Computed values

At the HSE06 level, InB3N3P (Amm2) (at 4 GPa) shows a theoretical electronic band gap of 0.00 eV.